First-principles data

r2SCAN+U predicts that WMnBiO6 (Cc, monoclinic) has an elastic modulus c46 of 17.6 GPa.